{"formula": "two-step thermal ALD of Rh on Rh(111) (first CpRh(CH2=CHCH=CH2), then H2O)", "case": "doses: 10 Pa for 2 s then 100 Pa for 10 s, with 5 s purges", "xc": "a mean-field microkinetic model on rev-vdW-DF2 (worse than guessing on published processes)", "remark": "this model missed its lab check; the precursor already loosens a ligand as it lands; the model has no sink for the precursor's carbon, so any that stays limits growth; no sign that the precursor is stable; rests on which adsorbates are assumed to crowd each other; the precursor may go on decomposing, so the real window may end far lower; the film may be impure", "highest temperature of the ALD window (scanned from 50 to 400 °C) [°C]": 400}